DFT results

## P21/c ZrO2 with 6.25% of the cations replaced by Lu and 6.25% by Nb, zero pressure, one Zr28Lu2Nb2O64 SQS
HSE06 results
mean static dielectric constant at fixed strain: 20.0
lowest principal low-frequency permittivity at constant strain, electronic plus ionic: 16.5
intermediate principal static dielectric constant at constant strain: 20.9
highest principal static k value at fixed strain: 22.7